DFT results

Calculations on an isolated Co adatom on Cu(100) whose top layer contains Ge at a fraction of 1/4 with transition-state theory on RPBE with r2SCAN+rVV10's prefactor (remark: not checked against measurements; the adatom is metastable, as it's lower once it enters or rearranges the surface; the added element's arrangement is assumed) yield a jump rate per path along the easiest diffusion direction at 25 °C of 5.7 s⁻¹, a jump rate per path along the easiest diffusion direction at 100 °C of 1400 s⁻¹, a jump rate per path along the easiest diffusion direction at 250 °C of 750000 s⁻¹ and a jump rate per path along the easiest diffusion direction at 400 °C of 2.5e+07 s⁻¹.
Calculations on the band of the scissor of PH2 bonded to Si (one mode per cell) at the reacting site after the step PH3(g) → PH2* + H* (at the two atoms of one dimer (bare Si and bare Si)) on clean Si0.75Ge0.25(001)-2×1 (2.4 nm² cell) with PBEsol (remark: not checked against measurements; the product may have lower forms) yield an out-of-plane IR intensity per cell of 1.9 km/mol.
Calculations on the Hf-Ge pair (HfLa–GeLa) in A-type La₂O₃ (charge +2, atom: Hf with 6 O at 2.09 to 2.17 Å, part of the defect) with r2SCAN ΔSCF (remark: such values missed their lab check, which had only other elements; the frozen core may make Hf's shifts 10 to 20% too large) yield a Hf 4f BE shift referenced to the hafnium-on-lanthanum defect with charge +1 of 0.14 eV, an initial-state contribution to the Hf 4f core-level shift relative to substitutional Hf on the La site in charge state +1 of 0.12 eV and a core-hole screening contribution to the Hf 4f binding-energy shift with respect to substitutional Hf_La with charge +1 of 0.02 eV.
Calculations on a Ga atom (bonded to 5 O; 3.14 Å from the defect) at interstitial H (charge -1; as a hydroxyl; nearest metals In at 2.5 Å, In at 2.6 Å, In at 2.7 Å, Ga at 2.8 Å and Ga at 3.1 Å) in a-InGaO (In:Ga = 2:1) with r²SCAN (remark: such values missed their lab check; a learned potential made the glass; metals trap two of the electrons, and in HSE06 such forms are almost never as stable as charge +1; includes a lasting rearrangement of the glass) yield a C_Q (e²qQ/h) of ⁷¹Ga of 15.5 MHz and a quadrupole asymmetry parameter η of 0.14.